DFT results

V4Ni2O9 (Cc, monoclinic)
functional: r2SCAN+U
300 K effective density of valence-band states NV: 6.7e+20 per cm³
energy offset ΔE to the next same-spin valence band: 0.00 eV
energy distance to the opposite-spin VBM: 1.41 eV

C15H14BrCuN3O2 (P-1)
functional: r2SCAN+rVV10
300 K effective density of valence-band states NV: 4.2e+20 per cm³
energy offset ΔE to the next same-spin valence band: 0.01 eV
energy distance to the opposite-spin VBM: 0.08 eV